crystal  space group  case  method  remark  result
Cd3SiO  Pm-3m  -  PBEsol  -  minimum optical phonon frequency ω<sub>min</sub> at the Γ point (imaginary modes negative) -84.80 cm⁻¹
Sn2SiGe3  Imm2  +1% biaxial strain in the (001) plane, other dimensions held  PET-OMat-S (machine-learned potential)  -  E(ε) − E(0) 1.897 meV per atom; mean in-plane stress σ<sub>∥</sub> (positive = tensile) 1.089 GPa
TiBiSc2O6  R3  fixed TiBiFe2O6 cell  PBE  -  magnetization M 0.1 μ_B/atom
rhombohedral La<sub>2</sub>PtSnO<sub>6</sub>  R-3  -  r2SCAN+rVV10  doubtful: it includes the strain energy of another functional's geometry  ΔE<sub>f</sub> -2.4 eV/atom